Calculated properties

PBEsol gives NiCuSe2S2 (P2/m) (+1% uniaxial strain along [001]) a longest S bond length in the first coordination shell of 2.490 Å and an average lateral strain of -0.422 %.

PBE+D3(BJ) predicts that NbWS2Se2 (Pm) (-1.5% uniaxial strain along [010]) has a density of electronic states g(E) within roughly 0.4 eV on either side of the Fermi level of 0.385 states/eV per atom, an elastic strain energy of 2.700 meV per atom and an applied uniaxial stress (σ > 0 for tension) of -2.752 GPa.